First-principles data

At the LAK on r2SCAN geometries level, a Zn atom (bonded to 4 O; 3.61 Å from the defect) at an O vacancy holding one H (charge -1; as H on metal; the missing O was bonded to 1 In and 3 Zn; nearest metals In at 1.6 Å, In at 1.8 Å, Zn at 2.0 Å, Zn at 3.6 Å and In at 3.9 Å) in a-InGaZnO₄ (cooling rate 270 K/ps) (remark: such values missed their lab check; a learned potential made the glass; metals trap two of the electrons, and in HSE06 such forms are almost never as stable as charge +1; includes a lasting rearrangement of the glass) shows a nuclear quadrupole coupling constant C_Q of ⁶⁷Zn of 42.5 MHz.